compound & space group & functional & result \\
\hline
Cs2Cu3CrF12 & R-3m & r2SCAN+U & average Cs Bader charge 0.95 e; average Cu Bader charge 1.46 e; average Cr Bader charge 2.32 e; average F Bader charge -0.72 e \\
Ba3InRu2O9 & P-3m1 & DFT-r2SCAN & average Ba Bader charge 1.59 e; average In Bader charge 2.02 e; average Ru Bader charge 1.96 e; average O Bader charge -1.19 e \\
Cu3RuF8 & P21 & r2SCAN+U & average Cu Bader charge 1.22 e; average Ru Bader charge 1.84 e; average F Bader charge -0.69 e \\
Mg6AuAl2 & P-62m & DFT-r2SCAN & average Mg Bader charge 1.46 e; average Au Bader charge -3.35 e; average Al Bader charge -2.69 e \\
NaMgBeF5 & C2/c & DFT-r2SCAN & average Na Bader charge 0.92 e; average Mg Bader charge 1.80 e; average Be Bader charge 1.78 e; average F Bader charge -0.90 e \\
Ra2AcBiO6 & R-3 & DFT-r2SCAN & average Ra Bader charge 1.62 e; average Bi Bader charge 2.56 e; average Ac Bader charge 2.23 e; average O Bader charge -1.34 e \\
Ti6VZn5 & Cmmm & DFT-r2SCAN & average Ti Bader charge 1.03 e; average V Bader charge -0.50 e; average Zn Bader charge -1.14 e \\
MnAgZn & P4/nmm & DFT-r2SCAN & average Mn Bader charge 0.22 e; average Ag Bader charge -0.13 e; average Zn Bader charge -0.09 e \\
Cu3PS4 & I-42m & DFT-r2SCAN & average Cu Bader charge 0.56 e; average P Bader charge 1.22 e; average S Bader charge -0.72 e \\
La8Ag & I4/mmm & DFT-r2SCAN & average La Bader charge 0.17 e; average Ag Bader charge -1.35 e \\
TlInGa2I8 & I-4m2 & r2SCAN+rVV10 & average Tl Bader charge 0.64 e; average In Bader charge 0.70 e; average Ga Bader charge 1.06 e; average I Bader charge -0.43 e \\
CdAl4As4Se & R3m & DFT-r2SCAN & average Cd Bader charge 0.72 e; average Al Bader charge 2.08 e; average As Bader charge -1.99 e; average Se Bader charge -1.09 e \\